Calculated properties

## CF2 adsorbed on Si(100)-(2×1), with one Cl on each dimer atom, coverage 0.85 per nm², intact
RPBE-D3//r2SCAN+rVV10 results
remark: not checked against measurements; at best metastable, as a reacted form is lower in r2SCAN+rVV10
adsorption energy (negative if bound): -0.08 eV

## layer of NH$_2$ adsorbed on the nitrogen-terminated (10-11) face of epsilon-TaN, A = 1.12 nm²
r2SCAN+rVV10//rev-vdW-DF2 results
remark: not checked against measurements
mean formation energy per adsorbate (0.9 per nm², against NH3(g) and H2(g)): -2.09 eV
mean formation energy per adsorbate (3.6 per nm², against NH3(g) and H2(g)): -2.03 eV
mean formation energy per adsorbate (7.1 per nm², against NH3(g) and H2(g)): -1.60 eV
mean formation energy per adsorbate (8.9 per nm², against NH3(g) and H2(g)): -1.36 eV
mean formation energy per adsorbate (9.8 per nm², against NH3(g) and H2(g)): -1.21 eV
mean formation energy per adsorbate (10.7 per nm², against NH3(g) and H2(g)): -1.06 eV

## neutral F atom interacting with a neutral Ba atom in vacuum, head-on approach along the lowest potential curve found, at the stated c.m. energy
scalar-relativistic CCSD(T) results
remark: not checked against measurements
distance of closest approach (at 1 eV): 1.535 Å
distance of closest approach (at 3 eV): 1.480 Å
distance of closest approach (at 10 eV): 1.349 Å
distance of closest approach (at 30 eV): 1.168 Å
distance of closest approach (at 100 eV): 0.944 Å
distance of closest approach (at 300 eV): 0.729 Å

## clean ruthenium (0001) surface, (2,4-dimethylpentadienyl)(ethylcyclopentadienyl)ruthenium adsorbed on a full inhibitor layer of pyridine (bound by pyridine → pyridine*; 2.5 per nm²), supercell area of 1.57 nm²
transition-state theory on rev-vdW-DF2//r2SCAN+rVV10 results
remark: not checked against measurements; with estimated vibrations
Arrhenius activation energy of molecular desorption (250 °C): 0.63 eV
log10 of the rate constant of molecular desorption in s⁻¹ (150 °C): 11.3
log10 of the rate constant of molecular desorption in s⁻¹ (250 °C): 12.8

## 2-atom Mo cluster on TiN(111), with a full layer of O in the places of the next N, and H on one O in three, lowest-energy non-flat-lying structure
r2SCAN+rVV10 results
remark: an idealized termination
shortest Mo-Mo distance within the cluster: 1.99 Å
shortest distance to a surface O atom: 2.19 Å
net Bader charge on the cluster: 0.68 e
net Hirshfeld spin moment on the cluster: 1.2 μB
adhesion energy against the free cluster frozen in this shape (positive if bound): 1.54 eV

## PH$_3$* on the Mo/N-terminated β-Mo$_2$N(001) surface
optB88-vdW//rev-vdW-DF2 results
remark: the same calculation in rev-vdW-DF2 missed its lab check on binding energies
harmonic free energy of adsorption at 10 Pa (200 °C): -0.12 eV
harmonic free energy of adsorption at 10 Pa (300 °C): 0.09 eV
harmonic free energy of adsorption at 10 Pa (400 °C): 0.31 eV

## decomposition of SiIN(CH$_3$)$_2$* into SiN(CH$_3$)$_2$* and I* over Si/Ti-terminated TiSi$_2$(131) in the C54 phase (lattice constants ordered a < b < c)
rev-vdW-DF2 results
remark: not checked against measurements; a bond is so stretched that an adsorbate may be little more than its pieces
reaction energy (each species adsorbed separately): -0.38 eV

## a-InGaZnO (In:Ga:Zn = 3:1:2), O atom (bonded to 2 In and 2 Zn; 3.14 Å from the defect) at interstitial H (charge +1; as a hydroxyl; nearest metals In at 2.4 Å, In at 2.6 Å, In at 2.8 Å, In at 2.9 Å and In at 3.4 Å)
HSE06 on r2SCAN geometries results
remark: such values missed their lab check; a learned potential made the glass
quadrupole coupling C_Q of ¹⁷O: -2.74 MHz

## amorphous TiO2, reaction Ti-O + H2 → Ti-H + H-O of one molecule with one Ti-O bond, mean over 3 typical bonds
PBE0-D3(BJ) on r2SCAN+rVV10 geometries results
remark: barely checked against measurements; a learned potential made the glass; probably about 0.2 eV too low, to judge by coupled cluster on molecules; the search is unsure in glasses with a metal; reducing the cations instead may be far more favourable; at some sites the attacked bond doesn't fully break; at some sites it includes a lasting rearrangement of the glass
transition-state energy (relative to the free gas and the empty glass): 1.98 eV

## NiAs-type platinum monobismuthide, (11-20) single crystal, transport along [0001], fully diffuse surface scattering (p = 0)
r2SCAN + a Boltzmann size-effect model results
remark: not checked against measurements; its bulk resistivity comes from a calculation that missed its lab check
thin-film resistivity at 295 K (5 nm thick): 30.9 μΩ cm
thin-film resistivity at 295 K (10 nm thick): 22.6 μΩ cm
thin-film resistivity at 295 K (20 nm thick): 18.1 μΩ cm

## F-doped Ir Σ5 (210)[001] symmetric tilt grain boundary (fcc), solute concentration at the boundary of 1 atom/0.83 nm²
GGA-PBEsol results
remark: only its sign in r2SCAN was checked against measurements; a lower, rearranged form isn't counted; the fracture surfaces are metastable
Rice-Wang change in the work of separation per solute atom (negative if embrittling) (solute at its most stable site on either fracture surface): -3.53 eV

## antipolar orthorhombic (Pbca) ZrO2 with La on 6.25% of the cation sites, Ti on 3.12% of the cation sites and compensating vacancies on 1.56% of the O sites, stress-free, one quasi-random Zr29La2TiO63 cell
r2SCAN+rVV10 results
effective coordination number of O: 3.3
mean bond length of O: 2.145 Å

## reaction in which H$_2$O$_2$ oxidizes the Si-Si bond of the silicon model cluster Si(OH)$_3$-SiH$_3$ in water, 3 additional explicit water molecules, 1 M etchant, stepwise oxidation
ωB97M-V/SMD//B3LYP-D4 results
remark: this method missed its lab check
electronic energy of the product complex relative to the separated reactants: -596.2 kJ/mol

## a-InGaZnO (In:Ga:Zn = 5:1:3), O atom (bonded to 1 In, 1 Ga and 1 Zn; 2.62 Å from the defect) at an O vacancy holding one H (charge -1; as H on metal; the missing O was bonded to 2 In, 1 Ga and 1 Zn; nearest metals Ga at 2.0 Å, In at 2.2 Å, In at 2.2 Å, Zn at 2.3 Å and In at 3.4 Å)
r²SCAN results
remark: not checked against measurements; a learned potential made the glass; it may ionize in a larger cell; metals trap two of the electrons, and in HSE06 such forms are almost never as stable as charge +1; without the cell's charged background, about 0.2 eV higher per unit of positive charge; with the core hole its sign may differ
initial-state O 1s binding-energy shift (relative to its element's mean in the defect-free film): -0.20 eV
initial-state O 1s binding-energy shift (relative to the same atom without the defect): -0.21 eV

## clean (010) face of orthorhombic NiSi (Pnma, shortest axis b), C atom (bonded to 2 H, C and Al, and to Ni of the surface) of intact adsorbed AlEt3, adsorbed at an areal density of 0.89/nm²
r2SCAN on r2SCAN+rVV10 geometries results
remark: the thin slab distorts; the surface is metastable, as it has a lower form; at best metastable, as a reacted form is lower
Bader charge of C (ground state): -0.48 e
Bader charge of C (with the core hole, counting its charge): -1.23 e
adsorbate's gain of Bader electrons with the core hole (which overstates the charge transfer): 0.55

## a parallel bilayer of InSe sliding from AbbA BccB to AbbA CaaC stacking, at -2% biaxial strain, sites lettered from the bottom, anions in capitals
HSE06-D3(BJ) on r2SCAN+rVV10 geometries results
remark: not checked against measurements
change in the electrostatic potential step (vacuum above minus below): 11.6 mV
switchable 2D polarization (half the magnitude of the change in the vertical dipole per area): 0.052 pC/m

## gas-phase ion-pair formation e⁻ + SnMe3(NMe2) → SnMe3⁺ + NMe2⁻ + e⁻
B2GP-PLYP-D3(BJ)//ωB97X-D3(BJ) results
remark: not checked against measurements
thermochemical threshold energy at 0 K: 8.58 eV

## pristine (001) facet of monoclinic-phase HfO$_2$, ordered monolayer of the sulfonic acid C4H10O3S (R-SO3H → RSO3* + H*, R = butyl, H* on a surface anion), packing density 2.53 molecules/nm², 2 per supercell
r2SCAN+rVV10 on rev-vdW-DF2 geometries results
remark: this kind of calculation missed its lab check; such changes were mostly too negative; includes a rearrangement of the surface
change in work function on coating (the step in the vacuum level, with no band bending): -1.42 eV

## (109)[010] symmetric tilt boundary of C11b-WSi$_2$
GGA-PBEsol results
remark: not checked against measurements
grain boundary energy: 2.070 J/m²

## non-crystalline SiO$_2$ with 1 mol of OH per 6 mol of Si (simulation cell Si$_{36}$O$_{75}$H$_6$), reaction Si-OH + NH3 → Si-NH2 + H2O of one molecule with one Si-OH bond, cleavage of one 1.61 Å bond chosen for a low-lying transition state, between an attacked Si bonded to 4 O and a leaving O bonded to 1 H and 1 Si with a bond angle of 131°
PBE0-D3(BJ) on r2SCAN+rVV10 geometries results
remark: barely checked against measurements; the glass is a bond-switching model; other bonds change too; probably about 0.2 eV too low, to judge by coupled cluster on molecules; the highest of 2 saddles
transition-state energy (relative to the free gas and the empty glass): 0.84 eV
activation barrier (from the molecule's lowest state beside the bond): 1.11 eV

## Ag at the Cu(111)/TaN(0001) coincidence interface with N-terminated WC-type TaN, areal solute density 1/0.66 nm⁻², commensurate 4:3 surface cells, θ = 30°, ε(TaN) = -0.6%, -0.6%
r²SCAN results
remark: not checked against measurements; an idealized interface, with no sites tried inside the TaN; the fracture surfaces are metastable; the host has moments that may be an artifact
free-surface segregation energy from a substitutional site in bulk Cu (negative if bound) (solute on the TaN fracture surface): 0.23 eV

## SrTiO$_3$ perovskite, (110) film clamped to the lattice of LaNiO3, space group Imm2, pseudocubic axes a ≤ b, single domain at 0 K and fixed strain
GGA-PBEsol results
remark: the same calculation in r2SCAN+rVV10 missed its lab check; functionals disagree over twofold along one direction; functionals disagree on whether it's polar; the cell is polar, so this may be a frozen ferroelectric's response; omits the quantum motion that keeps real SrTiO3 non-polar
lowest principal static permittivity: 104
middle principal static permittivity: 298
highest principal static permittivity: 379

## a-InGaZnO (In:Ga:Zn = 1:2:1), O atom (bonded to 2 In and 1 Ga; 3.66 Å from the defect) at interstitial H (charge -1; as H on metal; nearest metals Zn at 1.7 Å, Ga at 1.9 Å, Zn at 2.6 Å, Ga at 2.9 Å and In at 3.0 Å)
r²SCAN results
remark: such values missed their lab check; a learned potential made the glass; usually not the lowest form at this charge; includes a lasting rearrangement of the glass
quadrupole coupling C_Q of ¹⁷O: 4.96 MHz
field-gradient asymmetry η: 0.65

## hexagonal gallium nitride (P6$_3$mc, #186), In substituting for Ga at the I2 intrinsic stacking fault on (0001), in the q = 0 charge state
r²SCAN results
Bader charge of In (on the site nearest the fault plane): 1.56 e
distance from In to its nearest atom (on the site nearest the fault plane): 2.105 Å
Bader charge of In (far from the fault): 1.58 e
distance from In to its nearest atom (far from the fault): 2.106 Å
relaxation volume (far from the fault): 7.5 Å³

## Pt(111) with a terrace F density of 3.7 per nm², etch step *PtF + *F → PtF2(g) (the Pt is an adatom, and takes F from the terrace), cell area 1.07 nm²
RPBE//r2SCAN+rVV10 results
remark: not checked against measurements; its electronic state is in doubt; the open-shell product is less sure
reaction energy (to the separated products): 1.32 eV
desorption energy of the gaseous product (from its lowest adsorbed form found): 1.36 eV

## zinc-blende GeSi (F-43m, #216), Zr replacing Ge, using elemental reference phases for the atomic chemical potentials
r2SCAN with HSE06 band edges results
remark: not checked against measurements
formation energy with Fermi level in mid gap: 2.16 eV
most stable charge with Fermi level in mid gap: 0.00 e

## the gas-phase dissociative electron attachment e⁻ + SnClI3 → SnI3 + Cl⁻
PBE0-D3(BJ)//ωB97X-D3(BJ) results
remark: not checked against measurements
thermochemical threshold energy at 0 K: -0.20 eV

## bis(N,N'-diisopropylacetamidinato)nickel adsorbed on hydroxylated α-Al2O3(0001), with 15.3 bridging OH per nm², molecular adsorbate, areal density 0.73 nm⁻²
r2SCAN+rVV10 results
net Bader charge on the adsorbate: 0.03 e
vacuum level shift on adsorption: -0.18 eV
magnitude of the adsorbate's Hirshfeld spin moment: 1.98 μB

## Co(cyclo[C(CHCH3)CHCHCHCH]) adsorbed on Al/Co-terminated CoAl(110)
optB88-vdW//rev-vdW-DF2 results
remark: the same calculation in rev-vdW-DF2 missed its lab check; the program warned about an electronic state
formation energy (against Co(s), CH4(g) and H2(g)): 6.46 eV

## Al(CH$_3$)$_3$(ads) + TiF$_4$(ads) → Al(CH$_3$)$_3$F(ads) + TiF$_3$(ads) on Al-terminated γ-TiAl(110)
harmonic transition-state theory on r2SCAN+rVV10//rev-vdW-DF2 results
remark: the same calculation in rev-vdW-DF2 missed its lab check on barriers; the energy of spin polarization is rev-vdW-DF2's; a much lower path may exist; only an estimate, as no saddle converged; the slab's lower magnetic state isn't used; further bonds break past the saddle
log10 of the forward rate constant in s⁻¹ (200 °C, per site at unit coverages): -8.0
log10 of the forward rate constant in s⁻¹ (300 °C, per site at unit coverages): -4.3
log10 of the forward rate constant in s⁻¹ (400 °C, per site at unit coverages): -1.8
log10 of the backward rate constant in s⁻¹ (300 °C, per site at unit coverages): 2.7

## dried amorphous SiO$_2$ surface with strained, exposed Si and a free OH density of 1.4 nm⁻², O atom (in C2H4O; bonded to C, and to Si of the surface) of reacted MeCHO (inserted into a surface Si-O bond), adsorbed at an areal density of 0.69/nm²
PBEsol ΔSCF on r2SCAN+rVV10 geometries results
remark: not checked against measurements; one small patch, and a learned potential made the glass; the surface is metastable, as it has a lower form; other products may be lower
core-level O 1s binding-energy shift (relative to O bonded to C in gaseous MeCHO): -0.55 eV

## amorphous InGaZnO$_4$ with an amorphous Al$_2$O$_3$ overlayer, O atom (bonded to 3 Al at 1.77 to 2.00 Å; 2.2 Å from the defect's centre; 5.4 Å into the amorphous Al2O3 from the interface) at an O vacancy (charge +2; 5.1 Å into the amorphous Al2O3 from the interface) in a stack
r2SCAN ΔSCF on HSE06 geometries results
remark: atoms' shifts narrowly missed their lab check; one small model of the interface; includes a wider rearrangement of the stack; the band offset between the layers probably has the wrong sign
core-level O 1s binding-energy shift (relative to the mean line inside the amorphous InGaZnO4 without the defect): 1.65 eV